First-principles data

We ran r²SCAN+D3(BJ) on a neutral Se vacancy (next to 3 Al) in AlAsSe3 (space group C2/m) (30-atom cell) and found that its average nearest-neighbor outward relaxation at the defect site is 0.492 Å and its greatest distance moved by any host atom is 0.796 Å.

We ran HISS on a (001) film of RhAsTe (thickness t ≈ 12 Å) and found that its VBM depth below vacuum is 5.32 eV.

When Ge3C(11-20) surface (space group No. 166) (d_slab = 9.1 Å) is calculated with DFT (r2SCAN), the nearest-neighbor distance averaged over all atoms is 2.087 Å, the film thickness (nucleus to nucleus) is 8.825 Å and the min. internuclear distance is 1.894 Å.

We ran DFT (r2SCAN) on ZrTiFe2Ir2Al2 (space group No. 115) and found that its a-axis length is 4.284 Å and its c is 6.086 Å.

We ran hybrid DFT (HSE06) on the (11-20) surface of PtNi2Si4 (space group R-3m) (9.2 Å film) and found that its WF is 4.98 eV.

When Nb8Au(1 0 1) surface (space group No. 139) (d_slab = 6.4 Å) is calculated with r²SCAN+SOC, the density of states within about 0.2 eV of the Fermi energy is 1.039 states/eV per atom.

When VMo4Si10 (space group No. 139) is calculated with DFT (PBEsol), the bulk modulus is 212 GPa.

When Nb6PtGa (space group No. 139) is calculated with PET-MAD-S 1.6 (machine-learned potential), the elastic stiffness constant C44 is 40.57 GPa, the Voigt-Reuss-Hill Poisson ratio ν_VRH is 0.364, the polycrystalline longitudinal sound velocity is 4.904 km s⁻¹, the v_t (polycrystal) is 2.268 km s⁻¹ and the elastic Debye temperature θ_D is 293.7 K.